Computed values

gaseous HfCl4(C2H4), name: tetrachloro(ethylene)hafnium by binary-encounter-Bethe (BEB) theory on G0W0 levels//ωB97X-D3(BJ) (remark: not checked against measurements) -> total electron ionization cross section at 100 eV 22.0 Å², total electron ionization cross section at 200 eV 17.0 Å², total electron ionization cross section at 500 eV 9.80 Å², total electron ionization cross section at 1000 eV 5.89 Å²
gaseous GeH2Et2, name: diethylgermane by binary-encounter-Bethe (BEB) theory on G0W0 levels//ωB97X-D3(BJ) (remark: not checked against measurements) -> total electron ionization cross section at 100 eV 15.9 Å², total electron ionization cross section at 200 eV 12.2 Å², total electron ionization cross section at 500 eV 6.99 Å², total electron ionization cross section at 1000 eV 4.19 Å²
gaseous ScCl3(AsH3), name: (arsine)trichloroscandium by binary-encounter-Bethe (BEB) theory on G0W0 levels//ωB97X-D3(BJ) (remark: not checked against measurements) -> total electron ionization cross section at 100 eV 18.0 Å², total electron ionization cross section at 200 eV 13.7 Å², total electron ionization cross section at 500 eV 7.82 Å², total electron ionization cross section at 1000 eV 4.68 Å²
gaseous NH2F, name: fluoroamine by binary-encounter-Bethe (BEB) theory on G0W0 levels//ωB97X-D3(BJ) (remark: not checked against measurements) -> total electron ionization cross section at 100 eV 3.88 Å², total electron ionization cross section at 200 eV 3.42 Å², total electron ionization cross section at 500 eV 2.18 Å², total electron ionization cross section at 1000 eV 1.37 Å²